First-principles data

formula  system  method  deformation energy of the surface [eV]  interaction energy of the deformed adsorbate and surface [eV]  nonlocal dispersion term of the adsorption energy [eV]  zero-point energy change on adsorption [eV]  highest harmonic wavenumber of the adsorbate [cm-1]
atomic H adsorbed on α-cristobalite SiO2(101) with 4.9 Cl per nm²  coverage 0.61 per nm²  r²SCAN+rVV10  0.00  -0.07  -0.03  0.03  186